crystal	symmetry	case	method	remark	result
AlC	P-3	-	r2SCAN+rVV10	-	formation energy 0.0 eV atom⁻¹
monoclinic GdIn₃O₆	P2₁/c	-	r2SCAN	-	ρ 7.53 g/cc; E_hull (compound itself excluded from the hull) 31 meV/atom; atomization energy per atom 5.12 eV atom⁻¹
monoclinic CaIrO₃F	P2₁/c	-	r2SCAN	-	magnetic moment per atom 0.0 μB per atom
orthorhombic AuAl	Pnma	-	r2SCAN	-	V/N 17 Å3/atom
orthorhombic LiAlH₄	Pnc2	-	r2SCAN	-	mean reaction energy for full H₂ release 0.49 eV per molecule; maximum mass loss as H₂ 10.62 %
LiMg8Mn2ScV3O15	P1	-	r2SCAN+U	-	shear elastic modulus 111 GPa; tensile modulus 271 GPa
CuCoCr2Te6	Pmm2	-	r2SCAN+rVV10	the magnetic order is undecided	magnetic moment per atom 0.5 μB per atom
triclinic FeNb₂O₇	P1̄	-	r2SCAN+U+rVV10	-	V/N 14 Å3/atom
hexagonal YIn₄N₅	P6₃mc	-	r2SCAN	-	magnetic moment per atom 0.0 μB per atom
trigonal NaSr₈Ta₃O₁₅	P3	-	r2SCAN	-	formation energy -3.0 eV atom⁻¹
hexagonal Mo₃MnIr₁₂	P6̄m2	-	r2SCAN	-	V/N 14 Å3/atom
Sc3SiB4	P-6m2	(10-11) surface	r2SCAN	-	surface energy 2.1 J m-2
hexagonal Si(SeO₃)₂(0001) surface	P6₃mc	-	r2SCAN	-	surface energy 0.0 J m-2
tetragonal CrCoIrPdPtZn₃	P4mm	-	r2SCAN	-	ρ 12.28 g/cc; E_hull (compound itself excluded from the hull) 39 meV/atom; atomization energy per atom 4.06 eV atom⁻¹; density of states at the Fermi level 0.56 per eV per atom
monoclinic Y₇Ge	C2/m	-	PET-OMat, harmonic, on a structure that the potential relaxed and DFT didn't	-	frequency of the softest zone-centre optic mode with a machine-learning interatomic potential (negative when imaginary) 35 1/cm; ω_max(Γ) (MLIP, no LO-TO splitting) 163 1/cm; phonon ω_min over cell-doubling q (ML potential, < 0 if imaginary) 18 1/cm; wavenumber of the largest imaginary mode from a machine-learned force field (written as negative, 0 if absent) 0 1/cm; maximum phonon frequency (machine-learning potential) 173 1/cm; ⟨ωph⟩ (ML potential) 105 1/cm
Ti3Si	I-4	-	r2SCAN	-	compression modulus 130 GPa
orthorhombic Li₃MnN₂	Ibam	-	r2SCAN	-	shear elastic modulus 57 GPa; tensile modulus 139 GPa
Ba6AuScAl2Ta2O18	Immm	-	r2SCAN	-	compression modulus 158 GPa
MnV4O5	P63/mmc	-	r2SCAN+U	-	shear elastic modulus 91 GPa; tensile modulus 234 GPa
hexagonal Na₂NbSe₃	P6₃/mcm	-	r2SCAN+rVV10	-	V/N 23 Å3/atom
CoIrO3	Pmn21	-	r2SCAN+U	-	maximum local moment m_max 2.44 μ_B; saturation magnetisation μ_0M_s 0.00 T; magnitude of the spin polarisation P at the Fermi energy 0.00 %; energy gain of the FM state over the most stable alternative spin configuration -88 meV per magnetic atom
BaSrCu2S3	C2	-	r2SCAN	-	ρ 4.69 g/cc; E_hull (compound itself excluded from the hull) 42 meV/atom; atomization energy per atom 4.40 eV atom⁻¹
triclinic Au₂O₃Se₃S	P1	-	HSE06+D3	-	formation energy -0.5 eV atom⁻¹
tetragonal Mn₃Au	P4/mmm	-	r2SCAN	the magnetic order is undecided	magnetic moment per atom 0.4 μB per atom
tetragonal Th₂TaIr₅O₂	I4/mmm	-	r2SCAN	-	shear elastic modulus 75 GPa; tensile modulus 199 GPa
monoclinic SnGe₅Si	Cc	-	r2SCAN	-	magnetic moment per atom 0.0 μB per atom
orthorhombic SrSnNbN₃	Pna2₁	-	r2SCAN	-	theoretical energy band gap 1.8 eV
monoclinic Hf₃S₅	P2₁	-	r2SCAN+rVV10	-	theoretical energy band gap 0.0 eV
rock-salt ScSb	Fm3̄m	-	r2SCAN+rVV10	-	magnetic moment per atom 0.0 μB per atom
monoclinic NbRuIn₂Sn₃	Cm	-	r2SCAN	-	V/N 22 Å3/atom
orthorhombic Rb₃Na₂SiP₃(010) surface	Ibam	-	r2SCAN	-	surface energy 0.1 J m-2
monoclinic Ba₃Ni₃As₄	P2/m	-	r2SCAN	-	formation energy -0.8 eV atom⁻¹